DFT results

crystal & symmetry & case & theory & result \\
\hline
Pb5CdS3Te3 & No. 156 & - & HSE06 & calculated Eg^dir 0.725 eV; median energy of optical excitations 2.849 eV \\
ordered LiIn0.5Al0.5Se0.75S1.25 & No. 1 & - & CAM-B3LYP & calculated Eg^dir 6.342 eV \\
SrSbS4 & No. 2 & -1.5% (001) biaxial strain & r²SCANh & calculated Eg^dir 1.839 eV \\
C20H8S2 & No. 14 & at 4.5 GPa & SCC-DFTB+LJ (tight binding) & calculated Eg^dir 1.989 eV \\
cesium hexafluoroscandate & No. 225 & at the lattice parameters of Rb3ScF6 & HSE06 & calculated Eg^dir 8.751 eV; median energy of optical excitations 15.04 eV \\
BaLaO6I & No. 149 & - & HSE06 & calculated Eg^dir 3.781 eV; directional harmonic mean hole mass ⟨1/mh*⟩⁻¹ 1.371 mₑ \\
In7P6Sb & No. 8 & - & HSE06 & calculated Eg^dir 0.815 eV \\
GaAl6P7 & No. 160 & at the lattice parameters of InAl6P7 & HSE06 & calculated Eg^dir 2.947 eV \\